Calculated properties

Formula, Space group, System, Method, Remark, Result
CaGaAlS4, C2/c, "Zn_Ga, substitution level 1/6", LDA, doubtful: it includes the strain energy of another functional's geometry, substitution energy 0.98 eV
Y2AgSn, P4/mmm, -, HISS, -, density of states within about 0.4 eV of the Fermi level 0.581 states/eV per atom; shear modulus (Hill average) 33.59 GPa; Young's modulus (Hill average) 86.56 GPa; elastic constant C11 109.7 GPa; elastic constant C12 38.48 GPa; elastic constant C13 55.24 GPa